First-principles data

polar o-phase (Pca21) Hf₀.₅Zr₀.₅O₂ (001) film with 6 layers of metal ions and vacuum on both sides, c-axis polar, Hf and Zr planes alternating, (1×2) cell, 2 OH⁻ adsorbed at the positive polar face and 2 H⁺ at the negative polar face, 2 In substituted for Hf and 1 O vacancy in each 53 Å² cell, dopants in the first cation layer of the negative polar face | r²SCAN+rVV10 (remark: not checked against measurements; includes a lasting rearrangement of the host) | mean effective coordination number of In: 4.9 | mean bond length of In: 2.115 Å | mean Bader charge of In: 1.92 e | shortest distance from In to In: 3.69 Å | shortest distance from In to O vacancy: 2.46 Å | mean change in the bond vectors far from the dopants: 0.01 Å